LDA predicts that the (001) surface of Y2OS2 (#14) (13.4 Å film) has an electron affinity of 3.9 eV. rev-vdW-DF2 gives a 2D form of 1T-HfS2 (#164) (1 layer) an electron affinity of 5.3 eV. WC predicts that the (010) surface of Tl2Se3 (#15) (12.6 Å film) has an electron affinity of 3.9 eV. HSE06 gives the (110) surface of PtSnS2Te2 (#44) (10.8 Å film) an electron affinity of 4.8 eV.